Calculated properties

Nb2CrFe (P4/mmm) / DFT-r2SCAN / bare Drude plasma energy 5.65 eV / minimum unscreened plasma energy over polarizations 5.59 eV / lowest volume plasmon energy Ep 11.04 eV / total solar absorptance of an opaque surface 38 % / light transmittance τv of a 10 nm layer 15 % / width of the hyperbolic frequency range 0.00 eV
La2MgPd4P3 (P-4m2) / DFT-r2SCAN / bare Drude plasma energy 2.86 eV / minimum unscreened plasma energy over polarizations 2.46 eV / lowest volume plasmon energy Ep 14.45 eV / total solar absorptance of an opaque surface 52 % / light transmittance τv of a 10 nm layer 34 % / width of the hyperbolic frequency range 0.00 eV
V2IrC (P63/mmc) / DFT-r2SCAN / bare Drude plasma energy 4.81 eV / minimum unscreened plasma energy over polarizations 3.93 eV / lowest volume plasmon energy Ep 12.38 eV / negative of the ratio of the real to the imaginary part of the permittivity at 633 nm 0.12 / total solar absorptance of an opaque surface 34 % / light transmittance τv of a 10 nm layer 11 %
Zr2TiN (Immm) / DFT-r2SCAN / bare Drude plasma energy 3.52 eV / minimum unscreened plasma energy over polarizations 2.72 eV / total solar absorptance of an opaque surface 46 % / light transmittance τv of a 10 nm layer 25 % / average interband ε₂ between 800 and 2500 nm 26
Ti6C2O (P42/mnm) / DFT-r2SCAN / bare Drude plasma energy 3.09 eV / minimum unscreened plasma energy over polarizations 2.78 eV / total solar absorptance of an opaque surface 49 % / light transmittance τv of a 10 nm layer 27 % / average interband ε₂ between 800 and 2500 nm 24
Hf2ZrZn (P4/mmm) / DFT-r2SCAN / bare Drude plasma energy 4.20 eV / minimum unscreened plasma energy over polarizations 2.80 eV / lowest volume plasmon energy Ep 16.48 eV / negative of the ratio of the real to the imaginary part of the permittivity at 633 nm 0.07 / total solar absorptance of an opaque surface 42 % / light transmittance τv of a 10 nm layer 22 %
Sr2RhHfO6 (Fm-3m) / DFT-r2SCAN / bare Drude plasma energy 2.01 eV / lowest volume plasmon energy Ep 0.97 eV / width of the transparent region above the plasmon frequency 3.23 eV / total solar absorptance of an opaque surface 81 % / light transmittance τv of a 10 nm layer 89 % / average interband ε₂ between 800 and 2500 nm 0.16
Ti3FeRu4 (P4/mmm) / DFT-r2SCAN / bare Drude plasma energy 4.45 eV / minimum unscreened plasma energy over polarizations 4.23 eV / lowest volume plasmon energy Ep 10.63 eV / total solar absorptance of an opaque surface 43 % / light transmittance τv of a 10 nm layer 11 % / width of the hyperbolic frequency range 0.00 eV
CaCd2 (Imma) / DFT-r2SCAN / bare Drude plasma energy 4.83 eV / minimum unscreened plasma energy over polarizations 4.77 eV / lowest volume plasmon energy Ep 8.43 eV / negative of the ratio of the real to the imaginary part of the permittivity at 633 nm 0.95 / total solar absorptance of an opaque surface 31 % / light transmittance τv of a 10 nm layer 32 %
Zr2Zn (Cmcm) / DFT-r2SCAN / bare Drude plasma energy 3.35 eV / minimum unscreened plasma energy over polarizations 2.88 eV / lowest volume plasmon energy Ep 15.12 eV / negative of the ratio of the real to the imaginary part of the permittivity at 633 nm 0.15 / total solar absorptance of an opaque surface 39 % / light transmittance τv of a 10 nm layer 23 %
YHfPt2 (P21/m) / DFT-r2SCAN / bare Drude plasma energy 3.63 eV / minimum unscreened plasma energy over polarizations 2.89 eV / lowest volume plasmon energy Ep 13.62 eV / negative of the ratio of the real to the imaginary part of the permittivity at 633 nm 0.13 / total solar absorptance of an opaque surface 44 % / light transmittance τv of a 10 nm layer 27 %
Ba2Pt6BAs (R-3m) / DFT-r2SCAN / bare Drude plasma energy 2.14 eV / minimum unscreened plasma energy over polarizations 1.56 eV / lowest volume plasmon energy Ep 11.82 eV / total solar absorptance of an opaque surface 44 % / light transmittance τv of a 10 nm layer 24 % / width of the hyperbolic frequency range 0.00 eV
Ta5B2As (I4/mcm) / DFT-r2SCAN / bare Drude plasma energy 3.42 eV / lowest volume plasmon energy Ep 22.61 eV / total solar absorptance of an opaque surface 44 % / light transmittance τv of a 10 nm layer 23 % / width of the hyperbolic frequency range 0.00 eV / average interband ε₂ between 800 and 2500 nm 41
ZrPdCuAl (P-6m2) / DFT-r2SCAN / bare Drude plasma energy 3.53 eV / minimum unscreened plasma energy over polarizations 2.39 eV / lowest volume plasmon energy Ep 14.08 eV / total solar absorptance of an opaque surface 48 % / light transmittance τv of a 10 nm layer 26 % / width of the hyperbolic frequency range 0.00 eV
BaIrAgGe (P4/nmm) / DFT-r2SCAN / bare Drude plasma energy 3.47 eV / minimum unscreened plasma energy over polarizations 2.32 eV / lowest volume plasmon energy Ep 10.06 eV / negative of the ratio of the real to the imaginary part of the permittivity at 633 nm 0.09 / total solar absorptance of an opaque surface 53 % / light transmittance τv of a 10 nm layer 39 %
La6RhIrPt2 (R3) / DFT-r2SCAN / bare Drude plasma energy 2.13 eV / lowest volume plasmon energy Ep 10.85 eV / negative of the ratio of the real to the imaginary part of the permittivity at 633 nm 0.02 / total solar absorptance of an opaque surface 47 % / light transmittance τv of a 10 nm layer 35 % / width of the hyperbolic frequency range 0.00 eV
Sr2Pt3AuAs4 (P-4m2) / DFT-r2SCAN / bare Drude plasma energy 4.04 eV / minimum unscreened plasma energy over polarizations 2.94 eV / lowest volume plasmon energy Ep 14.83 eV / negative of the ratio of the real to the imaginary part of the permittivity at 633 nm 0.35 / total solar absorptance of an opaque surface 44 % / light transmittance τv of a 10 nm layer 41 %
LaCu8Al4 (I4/mmm) / DFT-r2SCAN / bare Drude plasma energy 4.54 eV / minimum unscreened plasma energy over polarizations 4.43 eV / lowest volume plasmon energy Ep 14.09 eV / negative of the ratio of the real to the imaginary part of the permittivity at 633 nm 0.49 / total solar absorptance of an opaque surface 33 % / light transmittance τv of a 10 nm layer 26 %
CaCuAu4Zn2 (R-3m) / DFT-r2SCAN / bare Drude plasma energy 6.18 eV / minimum unscreened plasma energy over polarizations 4.10 eV / lowest volume plasmon energy Ep 11.04 eV / negative of the ratio of the real to the imaginary part of the permittivity at 633 nm 1.2 / total solar absorptance of an opaque surface 25 % / light transmittance τv of a 10 nm layer 32 %
Sr3GaAlGe2 (Imm2) / DFT-r2SCAN / bare Drude plasma energy 2.37 eV / minimum unscreened plasma energy over polarizations 0.83 eV / lowest volume plasmon energy Ep 0.69 eV / interband absorption edge 0.72 eV / width of the transparent region above the plasmon frequency 0.03 eV / total solar absorptance of an opaque surface 58 %
Nb2CrRu (P4/mmm) / DFT-r2SCAN / bare Drude plasma energy 4.18 eV / minimum unscreened plasma energy over polarizations 3.90 eV / lowest volume plasmon energy Ep 10.90 eV / negative of the ratio of the real to the imaginary part of the permittivity at 633 nm 0.09 / total solar absorptance of an opaque surface 37 % / light transmittance τv of a 10 nm layer 14 %
La2CuZn3Ga4 (P-4m2) / DFT-r2SCAN / bare Drude plasma energy 4.84 eV / minimum unscreened plasma energy over polarizations 4.17 eV / lowest volume plasmon energy Ep 13.38 eV / negative of the ratio of the real to the imaginary part of the permittivity at 633 nm 0.07 / total solar absorptance of an opaque surface 40 % / light transmittance τv of a 10 nm layer 22 %
PdPt3Ga4 (R3) / DFT-r2SCAN / bare Drude plasma energy 3.44 eV / minimum unscreened plasma energy over polarizations 3.24 eV / lowest volume plasmon energy Ep 17.77 eV / total solar absorptance of an opaque surface 46 % / light transmittance τv of a 10 nm layer 18 % / width of the hyperbolic frequency range 0.00 eV
Pd3AgAu4 (I4/mmm) / DFT-r2SCAN / bare Drude plasma energy 5.42 eV / minimum unscreened plasma energy over polarizations 4.79 eV / negative of the ratio of the real to the imaginary part of the permittivity at 633 nm 0.54 / total solar absorptance of an opaque surface 34 % / light transmittance τv of a 10 nm layer 31 % / width of the hyperbolic frequency range 0.00 eV
Sc2GaB2 (Cmmm) / DFT-r2SCAN / bare Drude plasma energy 4.07 eV / minimum unscreened plasma energy over polarizations 3.34 eV / lowest volume plasmon energy Ep 17.83 eV / total solar absorptance of an opaque surface 49 % / light transmittance τv of a 10 nm layer 31 % / width of the hyperbolic frequency range 0.00 eV
Cu8AuAl2 (C2/m) / DFT-r2SCAN / bare Drude plasma energy 7.17 eV / minimum unscreened plasma energy over polarizations 6.86 eV / lowest volume plasmon energy Ep 11.16 eV / negative of the ratio of the real to the imaginary part of the permittivity at 633 nm 2.1 / total solar absorptance of an opaque surface 21 % / light transmittance τv of a 10 nm layer 41 %
Y3Ni7Si2 (R-3m) / DFT-r2SCAN / bare Drude plasma energy 3.32 eV / minimum unscreened plasma energy over polarizations 2.97 eV / lowest volume plasmon energy Ep 14.84 eV / negative of the ratio of the real to the imaginary part of the permittivity at 633 nm 0.34 / total solar absorptance of an opaque surface 40 % / light transmittance τv of a 10 nm layer 30 %
SrMg3Cu (P21/m) / DFT-r2SCAN / bare Drude plasma energy 4.40 eV / minimum unscreened plasma energy over polarizations 4.00 eV / lowest volume plasmon energy Ep 9.51 eV / negative of the ratio of the real to the imaginary part of the permittivity at 633 nm 1.3 / total solar absorptance of an opaque surface 24 % / light transmittance τv of a 10 nm layer 32 %
MnFe3Co4 (Im-3m) / DFT-r2SCAN / bare Drude plasma energy 5.50 eV / lowest volume plasmon energy Ep 8.94 eV / negative of the ratio of the real to the imaginary part of the permittivity at 633 nm 0.00 / total solar absorptance of an opaque surface 41 % / light transmittance τv of a 10 nm layer 22 % / average interband ε₂ between 800 and 2500 nm 20
ThMgSi2 (I41/amd) / DFT-r2SCAN / bare Drude plasma energy 3.22 eV / minimum unscreened plasma energy over polarizations 3.17 eV / lowest volume plasmon energy Ep 15.26 eV / negative of the ratio of the real to the imaginary part of the permittivity at 633 nm 0.12 / total solar absorptance of an opaque surface 39 % / light transmittance τv of a 10 nm layer 23 %
HfCu8Au3 (R3m) / DFT-r2SCAN / bare Drude plasma energy 3.03 eV / minimum unscreened plasma energy over polarizations 2.85 eV / negative of the ratio of the real to the imaginary part of the permittivity at 633 nm 0.25 / total solar absorptance of an opaque surface 33 % / light transmittance τv of a 10 nm layer 22 % / width of the hyperbolic frequency range 0.00 eV
BaOs2P2 (I4/mmm) / DFT-r2SCAN / bare Drude plasma energy 3.32 eV / minimum unscreened plasma energy over polarizations 2.10 eV / lowest volume plasmon energy Ep 13.70 eV / total solar absorptance of an opaque surface 56 % / light transmittance τv of a 10 nm layer 40 % / width of the hyperbolic frequency range 0.18 eV